Calculated properties

PBE predicts that α-Fe has a N(E) within ~0.2 eV of EF of 0.950 states/eV per atom, an average Fermi velocity of 3.912 10⁵ m/s, an electron spin polarization in an energy window around EF of 42.28 %, an elastic stiffness c11 of 264.1 GPa, an elastic stiffness c12 of 145.6 GPa and a maximum site-projected spin moment of 2.296 μB. In the lab, it shows a C11 of 228 GPa (single crystal, 298 K, adiabatic), a C12 of 140 GPa (α, 298 K) and an ordered moment of 2.2 μB (bcc, for Fe, 0 K, neutron diffraction). r2SCAN gives PtZnSeTe (P4/mmm) (+2.4% uniaxial strain along [110], other dimensions held) a N(E) within ~0.2 eV of EF of 0.291 states/eV per atom, an average Fermi velocity of 10.86 10⁵ m/s and a stress along the uniaxial loading direction (positive for tension) of 4.272 GPa. PBEsol gives Pd2Zn (Cmcm) (at 8 GPa) a N(E) within ~0.2 eV of EF of 0.414 states/eV per atom. PBEsol gives Ni2AgIn3 (Cmmm) a N(E) within ~0.2 eV of EF of 0.508 states/eV per atom. PBEsol gives Sn2GeC (P-4m2) (-1% biaxial strain in the (001) plane) (remark: doubtful) a N(E) within ~0.2 eV of EF of 0.201 states/eV per atom. LDA predicts that SrTi3O6 (P4/mmm) has a N(E) within ~0.2 eV of EF of 0.563 states/eV per atom, an electron spin polarization in an energy window around EF of 74.69 % and a maximum site-projected spin moment of 1.019 μB. LDA (VWN) gives A15 V3Pb (-0.8% uniaxial strain along [111]) a N(E) within ~0.2 eV of EF of 1.399 states/eV per atom. optB86b-vdW predicts that Fe3Co2Ni (P-3m1) (on the lattice of Fe3Co2Pd) has a N(E) within ~0.2 eV of EF of 1.276 states/eV per atom, an electron spin polarization in an energy window around EF of -76.38 % and a maximum site-projected spin moment of 2.775 μB. r2SCAN gives AuBNI (P3m1) a N(E) within ~0.2 eV of EF of 0.197 states/eV per atom and an average Fermi velocity of 2.225 10⁵ m/s. rev-vdW-DF2 gives CoNi3Ge2Si2 (Pm) a N(E) within ~0.2 eV of EF of 0.279 states/eV per atom. PBEsol gives Ta2TiVC4 (P2/m) (+2% biaxial strain in the (001) plane) a N(E) within ~0.2 eV of EF of 0.413 states/eV per atom, a strain energy Es of 15.34 meV/atom and an average in-plane stress (σxx + σyy)/2 (tensile > 0) of 11.98 GPa. LAK gives AuS2 (Fmmm) a N(E) within ~0.2 eV of EF of 0.952 states/eV per atom and an average Fermi velocity of 3.180 10⁵ m/s. PBE predicts that CrNbCN (R3m) (+4.5% shear strain between [11-20] and [1-100]) has a N(E) within ~0.2 eV of EF of 0.338 states/eV per atom, a maximum site-projected spin moment of 2.081 μB, a strain energy Es of 11.06 meV/atom and a τ_shear of 7.784 GPa. rSCAN gives HgAlO2 (R-3m) a N(E) within ~0.2 eV of EF of 0.358 states/eV per atom and an average Fermi velocity of 3.693 10⁵ m/s. PBE predicts that HfNb2WN4 (Pmm2) (+1.5% biaxial strain in the (001) plane) has a N(E) within ~0.2 eV of EF of 0.196 states/eV per atom. LDA predicts that Nb3WC4 (Pm-3m) (remark: doubtful) has a N(E) within ~0.2 eV of EF of 0.385 states/eV per atom. LDA predicts that LaRu3Si2 (P6/mmm) has a N(E) within ~0.2 eV of EF of 0.898 states/eV per atom. r2SCAN gives Mo7Ir3 (P3m1) a N(E) within ~0.2 eV of EF of 0.869 states/eV per atom. LDA (VWN) gives Pd2MnPt3Ni2 (Cmmm) a N(E) within ~0.2 eV of EF of 1.442 states/eV per atom, an electron spin polarization in an energy window around EF of -15.07 % and a maximum site-projected spin moment of 3.275 μB. PBEsol predicts that WN (P63mc) (-3.6% biaxial strain in the (0001) plane, other dimensions held) has a N(E) within ~0.2 eV of EF of 0.592 states/eV per atom, an average Fermi velocity of 4.456 10⁵ m/s, a strain energy Es of 67.01 meV/atom and an average in-plane stress (σxx + σyy)/2 (tensile > 0) of -27.69 GPa. PBEsol gives Pb2TiNbO6 (P4/mmm) a N(E) within ~0.2 eV of EF of 0.242 states/eV per atom, an electron spin polarization in an energy window around EF of 1.62 %, a polycrystalline shear modulus in the Voigt-Reuss-Hill approximation of 78.53 GPa, an aggregate Young's modulus Y (VRH) of 207.1 GPa, a maximum site-projected spin moment of 0.070 μB and a Voigt-Reuss-Hill Poisson ratio ν_VRH of 0.319. PBEsol predicts that CaIn2 (P63/mmc) (+0.5% biaxial strain in the (10-10) plane) has a N(E) within ~0.2 eV of EF of 0.170 states/eV per atom, a strain energy Es of 0.315 meV/atom and an average in-plane stress (σxx + σyy)/2 (tensile > 0) of 0.419 GPa. PBE gives PtCoSi2 (P21/m) (on the lattice of PtPdSi2) a N(E) within ~0.2 eV of EF of 0.336 states/eV per atom. PBEsol predicts that HfSiCSn (Pmm2) has a N(E) within ~0.2 eV of EF of 0.719 states/eV per atom. PBEsol predicts that AuLi2AsTe4 (P-42m) has a N(E) within ~0.2 eV of EF of 0.376 states/eV per atom. PBE gives orthorhombic PtSi (Pnma) a N(E) within ~0.2 eV of EF of 0.225 states/eV per atom, a polycrystalline shear modulus in the Voigt-Reuss-Hill approximation of 71.05 GPa and an aggregate Young's modulus Y (VRH) of 187.8 GPa. r2SCAN predicts that a two-dimensional crystal of HfTaSe4 has a N(E) within ~0.2 eV of EF of 0.355 states/eV per atom. vdW-DF gives MoAg6 (Fm-3m) a N(E) within ~0.2 eV of EF of 0.494 states/eV per atom, an electron spin polarization in an energy window around EF of -14.15 % and a maximum site-projected spin moment of 2.949 μB. revPBE predicts that CoNiB2 (Amm2) (+3% biaxial strain in the (001) plane) has a N(E) within ~0.2 eV of EF of 0.540 states/eV per atom and an average Fermi velocity of 3.117 10⁵ m/s. rev-vdW-DF2 gives 1T-WS2 a N(E) within ~0.2 eV of EF of 0.400 states/eV per atom, an average Fermi velocity of 4.320 10⁵ m/s, a polycrystalline shear modulus in the Voigt-Reuss-Hill approximation of 35.52 GPa, an aggregate Young's modulus Y (VRH) of 86.62 GPa, an energy difference ΔE with respect to the R3m phase of 290.6 meV/atom and a Voigt-Reuss-Hill Poisson ratio ν_VRH of 0.219. Measurements on WS2 (P63/mmc) find a Young's modulus of 302.4 GPa (monolayer). r2SCAN predicts that CSi7 (Pm) has a N(E) within ~0.2 eV of EF of 0.051 states/eV per atom. r2SCAN predicts that SnPbGe2 (Pmm2) (+3% shear strain between [010] and [100]) has a N(E) within ~0.2 eV of EF of 0.147 states/eV per atom, a strain energy Es of 1.523 meV/atom and a τ_shear of 0.534 GPa.